Relaxed structures from a DFT study of Nb on In's site in InAl3As4 (P-43m)

They can include metastable forms and reference structures, such as a clean host or a free molecule. Learned potentials proposed many of the starting structures, and made any amorphous part.

A periodic cell (Al18As24In5Nb, charge -2, net moment 4 μB), relaxed in HSE06:
48
Lattice="-5.7807 -5.7807 5.7807 -5.7807 5.7807 5.7807 -5.7807 0 -11.5614" pbc="T T T"
As -7.303 1.509 -7.294
Al -8.701 -2.939 -5.773
In -5.785 0.011 -5.807
Al -8.691 2.934 -5.812
As -10.061 -4.332 -4.286
As -7.295 -1.499 -4.3
As -10.058 1.525 -4.29
Al -11.547 -2.934 -2.926
Al -5.798 -2.875 -2.889
Al -14.446 -0.021 -2.884
Al -8.677 0.015 -2.909
Al -2.879 0.018 -2.885
Al -11.579 2.927 -2.916
As -7.28 -4.27 -1.486
As -10.061 -1.5 -1.521
As -4.272 -1.505 -1.517
As -13.055 1.502 -1.515
As -7.279 1.516 -1.515
As -10.046 4.274 -1.512
Al -8.665 -2.862 0
In -11.566 -0.004 -0.005
In -5.77 0.003 -0.004
Al -8.672 2.892 -0.002
As -10.059 -4.268 1.482
As -13.067 -1.504 1.511
As -7.267 -1.497 1.516
As -1.514 -1.465 1.514
As -10.064 1.513 1.511
As -4.284 1.51 1.51
As -7.294 4.274 1.504
Al -11.546 -2.877 2.879
Al -5.785 -2.938 2.919
Al -14.46 0.019 2.879
Al -8.659 0.016 2.899
Al -2.894 -0.017 2.879
Al -5.762 2.932 2.915
As -7.274 -4.33 4.274
As -10.043 -1.501 4.285
As -4.276 -1.522 4.277
As -7.284 1.527 4.286
Al -8.637 -2.934 5.763
In -11.552 0.004 5.795
In -5.778 -0.018 5.774
Al -8.654 2.93 5.808
Nb -5.79 5.76 5.786
As -7.277 -1.519 7.276
As -10.037 1.5 7.286
As -10.055 -1.45 10.053

A periodic cell (Al18As24In5Nb, charge +2), relaxed in DD-RSH-CAM:
48
Lattice="-5.7807 -5.7807 5.7807 -5.7807 5.7807 5.7807 -5.7807 0 -11.5614" pbc="T T T"
Al -8.683 0.066 -8.653
As -7.295 1.525 -7.257
Nb -11.564 -5.757 -5.776
Al -8.644 -2.87 -5.836
In -5.786 -0.005 -5.755
Al -8.662 2.895 -5.72
As -10.12 -4.325 -4.337
As -7.298 -1.53 -4.275
As -10.048 1.489 -4.273
Al -11.611 -2.868 -2.868
Al -8.661 -0.016 -2.888
Al -2.911 -0.044 -2.906
Al -11.493 2.893 -2.885
Al -5.783 2.872 -2.881
As -7.292 -4.278 -1.529
As -10.037 -1.538 -1.524
As -4.301 -1.499 -1.507
As -13.044 1.526 -1.53
As -7.291 1.494 -1.503
As -10.052 4.292 -1.49
Al -8.669 -2.921 -0.002
In -11.532 -0.005 -0.029
In -5.803 -0.005 0.017
Al -8.669 2.88 -0.002
As -1.435 -1.43 1.433
As -10.047 -4.277 1.523
As -13.035 -1.494 1.498
As -7.299 -1.535 1.515
As -10.047 1.494 1.497
As -4.299 1.527 1.525
As -7.285 4.295 1.481
Al -5.731 -2.87 2.861
Al -14.428 -0.044 2.899
Al -8.678 -0.016 2.88
Al -11.559 2.871 2.872
Al -5.848 2.896 2.878
As -7.219 -4.328 4.335
As -10.039 -1.534 4.266
As -4.259 -1.491 4.256
As -7.291 1.489 4.266
In -11.549 -0.006 5.744
Al -8.678 2.891 5.715
Al -8.694 -2.869 5.831
In -5.777 0.011 5.774
As -7.298 -1.483 7.297
As -10.046 1.522 7.255
Al -8.657 0.065 8.647
As -10.134 -1.424 10.128

A periodic cell (Al18As24In5Nb, charge +1, net moment 1 μB), relaxed in DD-RSH-CAM with forces of up to 0.16 eV/Å left:
48
Lattice="-5.7807 -5.7807 5.7807 -5.7807 5.7807 5.7807 -5.7807 0 -11.5614" pbc="T T T"
Al -8.651 0.03 -8.688
As -7.274 1.507 -7.282
As -10.118 4.309 -7.212
Nb -11.558 -5.766 -5.782
Al -8.646 -2.875 -5.827
In -5.759 0 -5.775
Al -8.659 2.885 -5.763
As -10.101 -4.296 -4.362
As -7.283 -1.513 -4.293
As -10.04 1.491 -4.282
Al -11.582 -2.886 -2.899
Al -8.656 -0.011 -2.897
Al -2.877 -0.022 -2.884
Al -11.518 2.893 -2.907
Al -5.771 2.883 -2.89
As -7.301 -4.275 -1.542
As -10.041 -1.528 -1.53
As -4.282 -1.51 -1.515
As -13.046 1.517 -1.534
As -7.279 1.499 -1.511
As -10.043 4.282 -1.514
Al -8.663 -2.904 -0.01
In -11.542 -0.006 -0.029
In -5.78 -0.005 0.004
Al -8.662 2.886 -0.01
As -10.029 -4.276 1.519
As -13.043 -1.508 1.491
As -7.282 -1.525 1.506
As -10.047 1.499 1.489
As -4.283 1.52 1.515
As -7.282 4.285 1.49
Al -5.749 -2.889 2.876
Al -14.449 -0.023 2.861
Al -8.671 -0.011 2.874
Al -11.558 2.882 2.866
Al -5.813 2.896 2.887
As -4.25 -1.491 4.244
As -7.226 -4.299 4.344
As -10.041 -1.516 4.269
As -7.289 1.49 4.262
In -11.566 -0.001 5.746
Al -8.672 2.881 5.744
Al -8.68 -2.876 5.806
In -5.771 0.002 5.768
As -7.22 4.304 7.198
As -7.298 -1.484 7.295
As -10.056 1.502 7.263
Al -8.679 0.029 8.671

A periodic cell (Al18As24In5Nb, net moment 2 μB), relaxed in DD-RSH-CAM with forces of up to 0.11 eV/Å left:
48
Lattice="-5.7807 -5.7807 5.7807 -5.7807 5.7807 5.7807 -5.7807 0 -11.5614" pbc="T T T"
As -7.287 1.511 -7.287
Al -8.674 -2.892 -5.789
In -5.776 0 -5.79
Al -8.679 2.899 -5.786
As -10.087 -4.304 -4.313
As -7.286 -1.507 -4.285
As -10.052 1.507 -4.277
Al -11.564 -2.893 -2.903
Al -5.782 -2.891 -2.895
Al -8.669 -0.003 -2.897
Al -2.883 0.006 -2.886
Al -11.56 2.899 -2.902
As -7.29 -4.275 -1.51
As -10.056 -1.511 -1.514
As -4.27 -1.51 -1.513
As -13.062 1.511 -1.512
As -7.285 1.505 -1.51
As -10.048 4.275 -1.514
Al -8.669 -2.89 -0.002
In -11.56 -0.003 -0.006
In -5.774 -0.002 -0.004
Al -8.669 2.893 -0.003
As -10.05 -4.275 1.503
As -13.067 -1.507 1.505
As -7.281 -1.507 1.506
As -1.473 -1.469 1.469
As -10.054 1.505 1.503
As -4.279 1.512 1.509
As -7.289 4.279 1.505
Al -11.559 -2.891 2.887
Al -5.777 -2.894 2.896
Al -14.455 0.005 2.878
Al -8.669 -0.002 2.889
Al -2.885 0.004 2.885
Al -5.782 2.902 2.896
As -7.253 -4.304 4.308
As -10.051 -1.51 4.276
As -4.269 -1.499 4.269
As -7.287 1.507 4.271
Nb -5.782 -5.772 5.782
Al -8.665 -2.893 5.784
In -11.56 -0.001 5.778
In -5.778 0.004 5.777
Al -8.662 2.896 5.781
As -7.289 -1.496 7.286
As -10.055 1.509 7.283
Al -8.675 0.005 8.672
As -10.09 -1.466 10.09

A periodic cell (Al18As24In5Nb, charge -1, net moment 3 μB), relaxed in DD-RSH-CAM:
48
Lattice="-5.7807 -5.7807 5.7807 -5.7807 5.7807 5.7807 -5.7807 0 -11.5614" pbc="T T T"
As -10.056 -1.502 -7.284
As -7.279 1.508 -7.298
Al -8.692 -2.914 -5.782
In -5.771 0.005 -5.797
Al -8.672 2.905 -5.81
Nb -11.576 5.697 -5.763
As -10.087 -4.326 -4.341
As -7.293 -1.496 -4.297
As -10.053 1.523 -4.286
Al -11.549 -2.923 -2.942
Al -5.791 -2.873 -2.897
Al -14.444 0.003 -2.891
Al -8.673 0.01 -2.902
Al -2.879 0.03 -2.871
Al -11.576 2.906 -2.906
As -7.289 -4.266 -1.507
As -15.819 -1.456 -1.508
As -10.061 -1.511 -1.527
As -4.271 -1.507 -1.512
As -13.057 1.508 -1.508
As -7.282 1.516 -1.514
As -10.044 4.279 -1.525
Al -8.665 -2.865 -0.002
In -11.557 -0.004 -0.008
In -5.777 0.002 -0.002
Al -8.671 2.901 -0.003
As -10.048 -4.264 1.497
As -13.065 -1.507 1.503
As -7.268 -1.506 1.518
As -1.543 -1.482 1.52
As -10.057 1.514 1.507
As -4.283 1.515 1.505
As -7.297 4.28 1.516
Al -11.549 -2.874 2.887
Al -5.785 -2.925 2.931
Al -14.458 0.027 2.862
Al -8.663 0.008 2.892
Al -2.899 0.009 2.888
Al -5.763 2.915 2.906
As -7.242 -4.329 4.33
As -10.043 -1.501 4.286
As -7.288 1.523 4.279
Al -8.643 -2.916 5.772
In -11.566 -0.001 5.784
In -5.779 -0.003 5.775
Al -8.676 2.897 5.801
As -7.281 -1.5 7.276
As -10.062 1.498 7.292

A periodic cell (Al18As24In5Nb, charge -2, net moment 4 μB), relaxed in DD-RSH-CAM:
48
Lattice="-5.7807 -5.7807 5.7807 -5.7807 5.7807 5.7807 -5.7807 0 -11.5614" pbc="T T T"
As -7.304 1.51 -7.294
Al -8.701 -2.939 -5.775
In -5.786 0.011 -5.805
Al -8.692 2.934 -5.811
As -10.067 -4.335 -4.293
As -7.297 -1.5 -4.299
As -10.058 1.526 -4.291
Al -11.548 -2.934 -2.927
Al -5.798 -2.876 -2.889
Al -14.446 -0.021 -2.883
Al -8.677 0.016 -2.909
Al -2.877 0.017 -2.883
Al -11.577 2.928 -2.917
As -7.283 -4.27 -1.489
As -10.059 -1.503 -1.524
As -4.272 -1.506 -1.518
As -13.055 1.504 -1.518
As -7.28 1.515 -1.515
As -10.045 4.274 -1.512
Al -8.665 -2.863 0
In -11.565 -0.004 -0.008
In -5.77 0.003 -0.002
Al -8.672 2.892 -0.001
As -10.056 -4.268 1.485
As -13.068 -1.504 1.511
As -7.268 -1.499 1.518
As -1.512 -1.462 1.51
As -10.065 1.513 1.51
As -4.283 1.512 1.513
As -7.295 4.275 1.504
Al -11.547 -2.878 2.88
Al -5.783 -2.938 2.919
Al -14.462 0.018 2.876
Al -8.658 0.017 2.899
Al -2.894 -0.016 2.878
Al -5.764 2.934 2.917
As -7.267 -4.334 4.28
As -10.04 -1.503 4.283
As -4.273 -1.523 4.275
As -7.284 1.527 4.286
Al -8.637 -2.934 5.763
In -11.551 0.004 5.793
In -5.777 -0.019 5.774
Al -8.655 2.929 5.806
Nb -5.791 5.757 5.788
As -7.279 -1.52 7.277
As -10.036 1.501 7.287
As -10.06 -1.445 10.058
